Calculated properties

Y2O3 (space group #167), neutral yttrium vacancy (V(Y)), 30-atom cell, O-rich by MACE-MPA-0+D3(BJ) (machine-learned potential) → formation energy 3.47 eV
Na6Cl5I (space group #65), neutral lithium interstitial (Li(i)), 24-atom cell, from the pure elements by PBE+D4 (remark: doubtful: it includes the strain energy of another functional's geometry) → formation energy 2.03 eV